[r2SCAN+rVV10 with dielectric-dependent hybrid r2SCAN band edges] chalcopyrite CuInTe₂ (110)/cubic InAs (110) interface (remark: this method missed its lab check): CBO (CuInTe₂ − InAs) = 0.78 eV
[r2SCAN] HfNi2Si2 on ZnO(0001): specific interface energy γi = -1.47 J/m2
[r2SCAN+rVV10] tetragonal BaTe₂ (100) with an orthorhombic YSi (111) overlayer: shortest distance across the interface = 2.59 angstrom, interface dipole Δ = -0.27 eV
[r2SCAN with HSE06 band edges] Os on AlSb(110) (remark: this method failed a lab check: a barrier's change between two contacts on one III–V crystal; this method failed a lab check: a barrier's change between two nitrides or other such compounds on Si or Ge): ΦBn = 0.81 eV, ΦBp = 0.76 eV
[r2SCAN+rVV10] P4/mbm Hf3Ge2(100) on Pnna GeAsSe(001): shortest distance across the interface = 2.57 angstrom, interface dipole Δ = -1.40 eV
[r2SCAN+rVV10 with HSE06 band edges] P6/mmm BaAg5(0001) on P-3m1 Ba3MgNb2O9(0001) (remark: this method failed a lab check: a barrier's change between two metals on one substrate): ΦBn = 0.51 eV, ΦBp = 3.75 eV
[r2SCAN+rVV10 with HSE06 band edges] Mg(0001) on WO3(010) (monoclinic tungsten trioxide structure): ΦBn = -0.10 eV
[r2SCAN] Ru₂B₃ deposited on 4H-SiC (0001̄): specific interface energy γi = 1.00 J/m2